Computed values

- orthorhombic Hf5Sb3 (#62): r²SCAN+rVV10 elongation of the equilibrium crystal shape 1.07, equilibrium crystal shape (ECS) flatness 1.08, proportion of the equilibrium particle surface occupied by the dominant facet type 30 %, average surface energy γ_avg of the Wulff particle 1.445 J/m2, ΔE_f (5 nm particle) -0.318 eV atom⁻¹, equilibrium morphology sphericity 0.95
- tetragonal Fe2Sr3O4Cl2 (#139): DFT (r2SCAN) elongation of the equilibrium crystal shape 1, equilibrium crystal shape (ECS) flatness 4.75, proportion of the equilibrium particle surface occupied by the dominant facet type 71 %, average surface energy γ_avg of the Wulff particle 0.32 J/m2, ΔE_f (5 nm particle) -2.352 eV atom⁻¹, equilibrium morphology sphericity 0.63
- Ag2CdSnS4 (Pm): r²SCAN+rVV10 elongation of the equilibrium crystal shape 1.08, equilibrium crystal shape (ECS) flatness 1.213, proportion of the equilibrium particle surface occupied by the dominant facet type 15 %, average surface energy γ_avg of the Wulff particle 0.46 J/m2, ΔE_f (5 nm particle) -0.282 eV atom⁻¹, equilibrium morphology sphericity 0.94
- monoclinic Sc2Si2O7 (#14): r²SCAN+rVV10 (remark: with most of the surface rearranged) elongation of the equilibrium crystal shape 1.11, equilibrium crystal shape (ECS) flatness 1.15, proportion of the equilibrium particle surface occupied by the dominant facet type 24 %, average surface energy γ_avg of the Wulff particle 1.351 J/m2, ΔE_f (5 nm particle) -3.298 eV atom⁻¹, equilibrium morphology sphericity 0.92
- monoclinic Sc5Te6 (#12): DFT (r2SCAN) elongation of the equilibrium crystal shape 1, equilibrium crystal shape (ECS) flatness 1.018, proportion of the equilibrium particle surface occupied by the dominant facet type 66 %, average surface energy γ_avg of the Wulff particle 0.37 J/m2, ΔE_f (5 nm particle) -1.308 eV atom⁻¹, equilibrium morphology sphericity 0.81
- LaY7O12 (C2/c): r²SCAN+rVV10 elongation of the equilibrium crystal shape 1, equilibrium crystal shape (ECS) flatness 1, proportion of the equilibrium particle surface occupied by the dominant facet type 48 %, average surface energy γ_avg of the Wulff particle 1.17 J/m2, ΔE_f (5 nm particle) -3.728 eV atom⁻¹, equilibrium morphology sphericity 0.852
- Ga2BiSb (I-42d): r²SCAN+rVV10 elongation of the equilibrium crystal shape 1.01, equilibrium crystal shape (ECS) flatness 1, average surface energy γ_avg of the Wulff particle 0.617 J/m2, ΔE_f (5 nm particle) 0.047 eV atom⁻¹, equilibrium morphology sphericity 0.96
- Zr6O (P-31m): DFT (r2SCAN) elongation of the equilibrium crystal shape 1, equilibrium crystal shape (ECS) flatness 1.02, proportion of the equilibrium particle surface occupied by the dominant facet type 30 %, average surface energy γ_avg of the Wulff particle 1.793 J/m2, ΔE_f (5 nm particle) -0.572 eV atom⁻¹, equilibrium morphology sphericity 0.96
- Sc3AsTe2 (C2/m): r²SCAN+rVV10 elongation of the equilibrium crystal shape 1.01, equilibrium crystal shape (ECS) flatness 1, proportion of the equilibrium particle surface occupied by the dominant facet type 67 %, average surface energy γ_avg of the Wulff particle 0.661 J/m2, ΔE_f (5 nm particle) -1.315 eV atom⁻¹
- rhombohedral Sc2GeSe (#166): DFT (r2SCAN) elongation of the equilibrium crystal shape 1.01, equilibrium crystal shape (ECS) flatness 1, proportion of the equilibrium particle surface occupied by the dominant facet type 98 %, average surface energy γ_avg of the Wulff particle 0.738 J/m2, ΔE_f (5 nm particle) -1.282 eV atom⁻¹, equilibrium morphology sphericity 0.81
- hexagonal Mn3Ta2Si (#194): DFT (r2SCAN) elongation of the equilibrium crystal shape 1.13, equilibrium crystal shape (ECS) flatness 1, proportion of the equilibrium particle surface occupied by the dominant facet type 35 %, average surface energy γ_avg of the Wulff particle 2.56 J/m2, ΔE_f (5 nm particle) -0.084 eV atom⁻¹, equilibrium morphology sphericity 0.97
- hexagonal RuScP (#189): DFT (r2SCAN) elongation of the equilibrium crystal shape 1, equilibrium crystal shape (ECS) flatness 1.087, average surface energy γ_avg of the Wulff particle 1.79 J/m2, ΔE_f (5 nm particle) -1.077 eV atom⁻¹, equilibrium morphology sphericity 0.93
- hexagonal Ta5N6 (#193): DFT (r2SCAN) elongation of the equilibrium crystal shape 1, equilibrium crystal shape (ECS) flatness 1.021, average surface energy γ_avg of the Wulff particle 2.18 J/m2, ΔE_f (5 nm particle) -1.120 eV atom⁻¹, equilibrium morphology sphericity 0.95
- α2-GaTi3: DFT (r2SCAN) elongation of the equilibrium crystal shape 1.04, equilibrium crystal shape (ECS) flatness 1, proportion of the equilibrium particle surface occupied by the dominant facet type 50.8 %, average surface energy γ_avg of the Wulff particle 2.09 J/m2, ΔE_f (5 nm particle) -0.083 eV atom⁻¹, equilibrium morphology sphericity 0.96
- monoclinic Eu2SiO4: DFT (r2SCAN) elongation of the equilibrium crystal shape 1.023, equilibrium crystal shape (ECS) flatness 1.01, proportion of the equilibrium particle surface occupied by the dominant facet type 28 %, average surface energy γ_avg of the Wulff particle 0.81 J/m2, ΔE_f (5 nm particle) -3.140 eV atom⁻¹, equilibrium morphology sphericity 0.93
- orthorhombic InCo2Gd2 (#65): DFT (r2SCAN) elongation of the equilibrium crystal shape 1.04, equilibrium crystal shape (ECS) flatness 1.14, proportion of the equilibrium particle surface occupied by the dominant facet type 29 %, average surface energy γ_avg of the Wulff particle 1.212 J/m2, ΔE_f (5 nm particle) -0.094 eV atom⁻¹, equilibrium morphology sphericity 0.95
- monoclinic BiHgSb (#12): r²SCAN+rVV10 elongation of the equilibrium crystal shape 1.01, equilibrium crystal shape (ECS) flatness 1.025, proportion of the equilibrium particle surface occupied by the dominant facet type 30 %, average surface energy γ_avg of the Wulff particle 0.38 J/m2, ΔE_f (5 nm particle) 0.147 eV atom⁻¹, equilibrium morphology sphericity 0.89
- Sc6Mg2O (Fm-3m): r²SCAN+rVV10 elongation of the equilibrium crystal shape 1, equilibrium crystal shape (ECS) flatness 1, average surface energy γ_avg of the Wulff particle 1.261 J/m2, ΔE_f (5 nm particle) -0.496 eV atom⁻¹, equilibrium morphology sphericity 0.94
- orthorhombic Cu5LaSi3 (#63): DFT (r2SCAN) elongation of the equilibrium crystal shape 1.05, equilibrium crystal shape (ECS) flatness 1.01, proportion of the equilibrium particle surface occupied by the dominant facet type 22 %, average surface energy γ_avg of the Wulff particle 1.385 J/m2, ΔE_f (5 nm particle) -0.186 eV atom⁻¹, equilibrium morphology sphericity 0.96
- tetragonal BiIn2Sb (#122): r²SCAN+rVV10 elongation of the equilibrium crystal shape 1.02, equilibrium crystal shape (ECS) flatness 1, average surface energy γ_avg of the Wulff particle 0.50 J/m2, ΔE_f (5 nm particle) 0.025 eV atom⁻¹, equilibrium morphology sphericity 0.94, relative area of the {001} form in the equilibrium morphology 1.3 %
- tetragonal Pt8Sc (#139): DFT (r2SCAN) elongation of the equilibrium crystal shape 1.04, equilibrium crystal shape (ECS) flatness 1, proportion of the equilibrium particle surface occupied by the dominant facet type 55.9 %, average surface energy γ_avg of the Wulff particle 1.85 J/m2, ΔE_f (5 nm particle) -0.290 eV atom⁻¹, equilibrium morphology sphericity 0.94
- orthorhombic Al5Ti3 (#65): DFT (r2SCAN) elongation of the equilibrium crystal shape 1.084, equilibrium crystal shape (ECS) flatness 1.01, average surface energy γ_avg of the Wulff particle 1.62 J/m2, ΔE_f (5 nm particle) -0.217 eV atom⁻¹, equilibrium morphology sphericity 0.92
- tetragonal InMoZr2 (#123): DFT (r2SCAN) elongation of the equilibrium crystal shape 1, equilibrium crystal shape (ECS) flatness 1.24, proportion of the equilibrium particle surface occupied by the dominant facet type 26 %, average surface energy γ_avg of the Wulff particle 1.82 J/m2, ΔE_f (5 nm particle) 0.014 eV atom⁻¹, equilibrium morphology sphericity 0.95
- hexagonal Co2SrBaO6 (#187): DFT (r2SCAN) elongation of the equilibrium crystal shape 1.72, equilibrium crystal shape (ECS) flatness 1, proportion of the equilibrium particle surface occupied by the dominant facet type 62 %, average surface energy γ_avg of the Wulff particle 0.79 J/m2, ΔE_f (5 nm particle) -1.946 eV atom⁻¹, equilibrium morphology sphericity 0.89
- CuHg2InS4 (Pmn21): r²SCAN+rVV10 elongation of the equilibrium crystal shape 1.51, equilibrium crystal shape (ECS) flatness 1.047, proportion of the equilibrium particle surface occupied by the dominant facet type 43 %, average surface energy γ_avg of the Wulff particle 0.43 J/m2, ΔE_f (5 nm particle) -0.337 eV atom⁻¹, equilibrium morphology sphericity 0.88
- monoclinic Ir3Sr2O8 (#12): DFT (r2SCAN) elongation of the equilibrium crystal shape 1.23, equilibrium crystal shape (ECS) flatness 1.18, proportion of the equilibrium particle surface occupied by the dominant facet type 29 %, average surface energy γ_avg of the Wulff particle 1.00 J/m2, ΔE_f (5 nm particle) -1.496 eV atom⁻¹, equilibrium morphology sphericity 0.91
- Ba3Ir2O9 (R-3c): DFT (r2SCAN) elongation of the equilibrium crystal shape 1, equilibrium crystal shape (ECS) flatness 1.265, proportion of the equilibrium particle surface occupied by the dominant facet type 65 %, average surface energy γ_avg of the Wulff particle 0.56 J/m2, ΔE_f (5 nm particle) -1.843 eV atom⁻¹, equilibrium morphology sphericity 0.89
- rhombohedral IrSr4O6 (#167): DFT (r2SCAN) elongation of the equilibrium crystal shape 1.5, equilibrium crystal shape (ECS) flatness 1, proportion of the equilibrium particle surface occupied by the dominant facet type 50 %, average surface energy γ_avg of the Wulff particle 1.05 J/m2, ΔE_f (5 nm particle) -2.376 eV atom⁻¹, equilibrium morphology sphericity 0.93
- tetragonal SnBeSb2 (#122): r²SCAN+rVV10 elongation of the equilibrium crystal shape 1, equilibrium crystal shape (ECS) flatness 1.03, average surface energy γ_avg of the Wulff particle 0.82 J/m2, ΔE_f (5 nm particle) 0.151 eV atom⁻¹, equilibrium morphology sphericity 0.97
- orthorhombic Sc4As3Te (#65): DFT (r2SCAN) elongation of the equilibrium crystal shape 1.02, equilibrium crystal shape (ECS) flatness 1.01, proportion of the equilibrium particle surface occupied by the dominant facet type 67 %, average surface energy γ_avg of the Wulff particle 0.612 J/m2, ΔE_f (5 nm particle) -1.420 eV atom⁻¹, equilibrium morphology sphericity 0.81
- Hf2Y2O7 pyrochlore: r²SCAN+rVV10 (remark: with most of the surface rearranged) elongation of the equilibrium crystal shape 1, equilibrium crystal shape (ECS) flatness 1, proportion of the equilibrium particle surface occupied by the dominant facet type 100 %, average surface energy γ_avg of the Wulff particle 1.50 J/m2, ΔE_f (5 nm particle) -3.734 eV atom⁻¹, equilibrium morphology sphericity 0.927
- orthorhombic Ni2Gd7Te2 (#44): r²SCAN+rVV10 elongation of the equilibrium crystal shape 1.19, equilibrium crystal shape (ECS) flatness 1.03, proportion of the equilibrium particle surface occupied by the dominant facet type 36 %, average surface energy γ_avg of the Wulff particle 1.00 J/m2, ΔE_f (5 nm particle) -0.496 eV atom⁻¹, equilibrium morphology sphericity 0.939